Q: What does scalar-relativistic MP2 give for a pair of neutral Ir atoms in vacuum (lowest-energy electronic solution found, head-on encounter, energy as ECM) (remark: not checked against measurements; lacks spin-orbit coupling, which matters here)?
A: The distance of closest approach (at 30 eV) is 1.436 Å, the distance of closest approach (at 100 eV) is 1.221 Å and the distance of closest approach (at 300 eV) is 1.006 Å.

Q: What does ωB97X-V give for the gas-phase oxidative addition Ru(chd)(CO)2 + H2O → RuH(chd)(OH)(CO)2 (chd: 1,3-cyclohexadiene) (remark: a species has a lower, rearranged form)?
A: The Hirshfeld charge on the Ru in the product is 0.32 e.

Task: estimate the ωB97M-V//r2SCAN+rVV10 result for the reaction Al* + F* + SiI4(g) → AlI* + SiFI3(g) at the added Al atom (originally bonded to 5 F) on alpha-AlF3 (01-12) slab with one surplus AlF3 formula unit on the surface (1.92 nm² slab cell) (remark: not checked against measurements).
Answer: reaction energy of the ligand's uptake -0.12 eV

Q: What does r2SCAN + Boltzmann transport with a constant relaxation time give for La4RuCd in F-43m, no. 216 (after r2SCAN structural relaxation) (remark: this method missed its lab check on Hall coefficients for a constant mean free path)?
A: The ordinary weak-field Hall coefficient at 295 K (negative if electron-like) is -13.6 ×10⁻¹⁰ m³/C.